H/Si(100)-(2×1) at 1 ML coverage (one H on each dimerized Si), band of the symmetric N-C stretch of CH3 bonded to N (mixed with the rock of CH3 bonded to N; 2 modes per cell) at the reacting site after the step Si-H* + HfCp(NMe2)3 → Si-Hf(C5H5)(NMe2)2* + HNMe2, slab model with a cell area of 1.2 nm² / r2SCAN+rVV10 (remark: the product may have lower forms) / d_avg of the bonds involved in the stretching mode: 1.452 Å / bond-parallel Cartesian force constant k_∥ between the two bonded atoms: 19.6 eV/Å² / proportion of the band due to the named motion: 55 %